PdLaP [#194]; r²SCAN; electronic density of states near the Fermi level (within about 0.2 eV): 0.238 states/eV per atom
TaTiMg [#129], (110) face, 6.9 Å thick film; PBEsol; electronic density of states near the Fermi level (within about 0.2 eV): 1.313 states/eV per atom
Ga₃PtRu₂ [#123], (101) face, 8.6 Å thick film; r2SCAN+rVV10+SOC; electronic density of states near the Fermi level (within about 0.2 eV): 0.523 states/eV per atom
Pd₂La₂Mg₃ [#12], (100) face, 14.4 Å thick film; r²SCAN; electronic density of states near the Fermi level (within about 0.2 eV): 0.657 states/eV per atom
PdCoLaSb₂ [#129], (110) face, 6.8 Å thick film; vdW-DF2; electronic density of states near the Fermi level (within about 0.2 eV): 0.874 states/eV per atom
GaAu₃Mg₄ [#123], (110) face, 6.9 Å thick film; LDA (remark: doubtful); electronic density of states near the Fermi level (within about 0.2 eV): 0.344 states/eV per atom
Ti2Pd2Ag [P4/mbm]; HISS; electronic density of states near the Fermi level (within about 0.2 eV): 0.511 states/eV per atom
BiSnAg₂Au₂ [#107]; HSE06; electronic density of states near the Fermi level (within about 0.2 eV): 0.289 states/eV per atom
CoAsS [#31], (010) face, 9.1 Å thick film; vdW-DF2; electronic density of states near the Fermi level (within about 0.2 eV): 0.326 states/eV per atom
In₅AgSb [#107], (100) face, 4.9 Å thick film; LDA (remark: doubtful); electronic density of states near the Fermi level (within about 0.2 eV): 0.359 states/eV per atom
Ta₄CS₅ [#12], (100) face, 7.3 Å thick film; MS1; electronic density of states near the Fermi level (within about 0.2 eV): 0.274 states/eV per atom
NiPt₃Fe₂ [#123], (110) face, 3.8 Å thick film; PBEsol; electronic density of states near the Fermi level (within about 0.2 eV): 1.211 states/eV per atom; spin polarisation in the vicinity of the Fermi level: -57.21 %; maximum site-projected spin moment: 3.140 μB
NiCoFe, (001)-oriented slab, thickness t ≈ 11 Å (ordered-cell indices), Mn substitution at the outermost Fe sites; HSE06; electronic density of states near the Fermi level (within about 0.2 eV): 0.307 states/eV per atom; maximum site-projected spin moment: 4.173 μB
Ru2Al3 [I4/mmm], (101) surface, 9.0 Å film; BLYP; electronic density of states near the Fermi level (within about 0.2 eV): 0.430 states/eV per atom
IrB [#129]; OFR2; electronic density of states near the Fermi level (within about 0.2 eV): 0.327 states/eV per atom; average electron speed at the Fermi level: 5.267 10⁵ m/s
CoNbP [#189], (101̄0) face, 5.2 Å thick film; HISS; electronic density of states near the Fermi level (within about 0.2 eV): 0.631 states/eV per atom
Zn₂La₃ [#139], (101) face, 11.0 Å thick film; HSE06; electronic density of states near the Fermi level (within about 0.2 eV): 0.834 states/eV per atom
Nb₂Ta₂CN₃ [#164], (112̄0) face, 6.1 Å thick film; TASK; electronic density of states near the Fermi level (within about 0.2 eV): 0.383 states/eV per atom
Zr4ZnGaC2 [P-6m2], (11-20) surface, 6.6 Å film; r²SCAN; electronic density of states near the Fermi level (within about 0.2 eV): 0.682 states/eV per atom
Cu₄Pd₅W [#123], (110) face, 5.9 Å thick film; SG4 (remark: doubtful); electronic density of states near the Fermi level (within about 0.2 eV): 0.716 states/eV per atom
Cu₅Au [#65], (100) face, 9.2 Å thick film; rMS-RPBEl (remark: doubtful: the k-mesh, or the interpolation on it, may be too coarse); electronic density of states near the Fermi level (within about 0.2 eV): 0.418 states/eV per atom
LaZnRhGe2 [I-4m2]; BEEF-vdW; electronic density of states near the Fermi level (within about 0.2 eV): 0.537 states/eV per atom
BiTeSe₄ [#10], two-dimensional crystal, 2-layer stack; HSE06+D3(BJ); electronic density of states near the Fermi level (within about 0.2 eV): 0.353 states/eV per atom
Ga₄V₂Sc [#139], (101) face, 4.0 Å thick film; LDA; electronic density of states near the Fermi level (within about 0.2 eV): 0.983 states/eV per atom